ZrTa2C3(10-10) surface in #164, 8.4 Å film by WC => vacuum work function 4.51 eV
Li2CdZnP2 in #160, Al(Zn) center, under +2% of biaxial strain in the (0001) plane ({111} on the underlying cubic axes), 1 in 4 by DFT-PBEsol => lattice parameter a 4.227 Å, c 20.18 Å, doped-site bond distance d_avg, averaged over the 4 nearest neighbours 2.477 Å, relative change in volume per atom 0.060 %
BiSbTe3 in #160, two-dimensional structure, 3 layers by r²SCAN+D3(BJ) (remark: doubtful) => valence band maximum below the vacuum level 4.71 eV
HfTi3O8 in #121 by DFT-PBE => V/N 10.4 A^3/atom